First-principles data

a free-standing (210) film of 7 cation layers cut from antipolar orthorhombic (Pbca) HfO2, indexed on a 10.0 × 5.2 × 5.0 Å cell, bare by one-shot HSE06 on r²SCAN+rVV10 orbitals and geometries (remark: this method missed its lab check; the k-mesh can miss a band edge) → ionisation potential from the bulk valence band maximum at the higher-vacuum-level face 7.26 eV, E$_{vac}$ − E$_{VBM}$(bulk) on the side with the lower vacuum level 7.15 eV
a free-standing (111) film of 5 cation layers cut from polar orthorhombic (Pca21) ZrO2, polar axis c, with 1 × (O replaced by 2 F) on each face per 46 Å² cell by one-shot HSE06 on r²SCAN+rVV10 orbitals and geometries (remark: not checked against measurements; it may have no barrier to the lower form; only metastable; the k-mesh can miss a band edge) → ionisation energy E$_I$ on the P+ side 7.63 eV, ionisation potential at the negatively polarised face 8.89 eV, EA (positive polar face) 2.92 eV, χ (P⁻ surface) 4.18 eV, theoretical band gap (counting any surface states) 4.71 eV
a free-standing (001) film of 6 cation layers cut from monoclinic (P21/c) Hf0.5Zr0.5O2, Hf and Zr in alternate planes, with 1 NH3 taken up on each face per 27 Å² cell by HSE06 on r²SCAN+rVV10 geometries (remark: this method missed its lab check; sensitive to the arrangement of H; the k-mesh can miss a band edge) → ionisation potential from the bulk valence band maximum at the higher-vacuum-level face 7.29 eV, E$_{vac}$ − E$_{VBM}$(bulk) on the side with the lower vacuum level 7.13 eV